[HSE06] hydrogen interstitial close to the amorphous Al2O3/amorphous In3GaZn2O8 interface, host a-Al2O3, depth from interface 2: 0.2 Å, bonded neighbors: 1 O at q = +1, 1 Ga at q = -1 (remark: one site in one model; one charge is only metastable; the H stays a proton, with its electrons on the stack's own atoms; this method missed its lab check): transition level above valence band of amorphous In3GaZn2O8 (+1/0) = 4.45 eV, transition level below conduction band of amorphous In3GaZn2O8 (+1/0) = -2.19 eV, transition level above valence band of amorphous Al2O3 (+1/0) = 4.95 eV, transition level below conduction band of amorphous Al2O3 (+1/0) = 0.49 eV
[HISS] W replacing In, plus added H, near the interface of an amorphous HfO2 layer on amorphous In3GaZn2O8, 3.0 Å deep in a-In3GaZn2O8, measured from interface 1 (remark: one site in one model; the glass itself may hold the carrier; the passivant doesn't stay bonded at the defect; the same calculation in HSE06 missed its lab check): transition level above valence band of amorphous In3GaZn2O8 (+4/+3) = 2.61 eV, transition level above valence band of amorphous In3GaZn2O8 (+3/+1) = 2.97 eV